Simulation summary

La2Ni2Ga3Al in Cmmm, #65, (100) facet, 6.4 Å thick layer; GGA-PBE; average nearest-neighbor distance ⟨d_NN⟩ 2.596 Å; slab thickness between the outermost nuclei 4.333 Å; minimum distance between any two atoms 2.344 Å
InAl4Sb5 in R3m, (11-20) surface, 4.4 Å film; GGA-PBEsol; average nearest-neighbor distance ⟨d_NN⟩ 2.643 Å; slab thickness between the outermost nuclei 3.102 Å; minimum distance between any two atoms 2.622 Å
CaMgSi (calcium magnesium silicide) in Pnma, #62, (010) facet, 11.0 Å thick layer; GGA-PBEsol; average nearest-neighbor distance ⟨d_NN⟩ 2.784 Å; slab thickness between the outermost nuclei 9.154 Å; minimum distance between any two atoms 2.627 Å
Nb2WVO8 in Cmm2, #35, (010) facet, 10.2 Å thick layer; GGA-PBEsol (remark: not the ground state); average nearest-neighbor distance ⟨d_NN⟩ 1.932 Å; slab thickness between the outermost nuclei 9.548 Å; minimum distance between any two atoms 1.822 Å
wurtzite AlN in P63mc, (11-20) surface, 7.8 Å film; GGA-PBE; average nearest-neighbor distance ⟨d_NN⟩ 1.850 Å; slab thickness between the outermost nuclei 6.243 Å; minimum distance between any two atoms 1.797 Å
Si2CGe in R3m, #160, (11-20) facet, 3.4 Å thick layer; GGA-PBEsol; average nearest-neighbor distance ⟨d_NN⟩ 1.990 Å; slab thickness between the outermost nuclei 2.902 Å; minimum distance between any two atoms 1.753 Å
chalcopyrite zinc tin arsenide, (110) facet, 6.2 Å thick layer; GGA-PBEsol; average nearest-neighbor distance ⟨d_NN⟩ 2.485 Å; slab thickness between the outermost nuclei 4.637 Å; minimum distance between any two atoms 2.427 Å
PdSe2 in Pa-3, (010) surface, 12.5 Å film; LDA; average nearest-neighbor distance ⟨d_NN⟩ 2.452 Å; slab thickness between the outermost nuclei 10.74 Å; minimum distance between any two atoms 2.404 Å
ordered In0.2Ga0.8P in R3m, #160, (11-20) facet, 3.9 Å thick layer; GGA-PBEsol; average nearest-neighbor distance ⟨d_NN⟩ 2.309 Å; slab thickness between the outermost nuclei 2.755 Å; minimum distance between any two atoms 2.283 Å
RuAl2 in I4/mmm, (110) surface, 13.4 Å film; r²SCAN; average nearest-neighbor distance ⟨d_NN⟩ 2.550 Å; slab thickness between the outermost nuclei 11.11 Å; minimum distance between any two atoms 2.504 Å
tetragonal zirconium dioxide, (100) facet, 5.3 Å thick layer; LDA; average nearest-neighbor distance ⟨d_NN⟩ 2.072 Å; slab thickness between the outermost nuclei 3.669 Å; minimum distance between any two atoms 2.035 Å
YCoO3 in R-3c, (11-20) surface, 10.7 Å film; GGA-PBEsol; average nearest-neighbor distance ⟨d_NN⟩ 1.938 Å; slab thickness between the outermost nuclei 9.931 Å; minimum distance between any two atoms 1.827 Å
TiRu2Cu in P4/mmm, (110) surface, 8.7 Å film; GGA-PBEsol; average nearest-neighbor distance ⟨d_NN⟩ 2.519 Å; slab thickness between the outermost nuclei 7.220 Å; minimum distance between any two atoms 2.493 Å
ordered Ga0.5Al0.5As in Pmc2_1, #26, (010) facet, 13.8 Å thick layer; GGA-PBEsol; average nearest-neighbor distance ⟨d_NN⟩ 2.438 Å; slab thickness between the outermost nuclei 12.11 Å; minimum distance between any two atoms 2.375 Å
Cu3SbSe4 in I-42m, (100) surface, 8.4 Å film; r²SCAN; average nearest-neighbor distance ⟨d_NN⟩ 2.388 Å; slab thickness between the outermost nuclei 8.324 Å; minimum distance between any two atoms 2.311 Å
CdO (cadmium(II) oxide) in Fm-3m, #225, (001) facet, 11.9 Å thick layer; GGA-PBE; average nearest-neighbor distance ⟨d_NN⟩ 2.385 Å; slab thickness between the outermost nuclei 9.569 Å; minimum distance between any two atoms 2.380 Å